DFT results

Within SevenNet-l3i5+D3(BJ) (machine-learned potential), GeInSbSe [P3m1, No. 156] is found to have a frequency of the lowest Γ-point optical mode (negative values denote imaginary frequencies) of 20.92 cm-1.
CaIn2SnO6 [R3] (at 3 GPa) was studied in HISS, where its frequency of the lowest Γ-point optical mode (negative values denote imaginary frequencies) equals 144.4 cm-1.